Calculated properties

PBEsol ΔSCF on HSE06 geometries run on Al2SiO5 on (0001) GaN, Al atom (bonded to 4 O at 1.70 to 1.82 Å; 3.0 Å into the amorphous Al2SiO5 from the interface at the Ga face (0001) of GaN) in a stack (remark: atoms' shifts narrowly missed their lab check; one small model of the interface; the frozen core made Al's shifts 12% off in test molecules) finished: Al 2p binding energy shift relative to the average inside the amorphous Al2SiO5 = -1.11 eV, initial-state component of the aluminum 2p chemical shift from the mean peak position inside the amorphous Al2SiO5 = -1.13 eV, Al 2p final-state shift vs. the mean BE inside the a-Al2SiO5 layer = 0.02 eV